Computed values

crystal & space group & system & method & remark & result \\
\hline
Rh2MnIn & P4/mmm & - & vdW-DF2 & - & net spin moment 1.11 Bohr magnetons per atom \\
NbMo$_2$Se$_4$Te$_2$ & P$\bar{6}$m2 & uniaxial strain ε = +1.6% along [11$\bar{2}$0] & HSE06+D3(BJ) & - & calculated band-gap energy 0.00 eV \\
α-sodium monouranate & - & under +3% shear between [010] and [100] & DFT-r2SCAN & without LO-TO splitting & highest optical phonon frequency at Γ 761 cm^-1 \\
Cr$_2$Al$_9$ & P2$_1$/c & - & SevenNet-0 (machine-learned potential) & without LO-TO splitting & highest optical phonon frequency at Γ 370 cm^-1 \\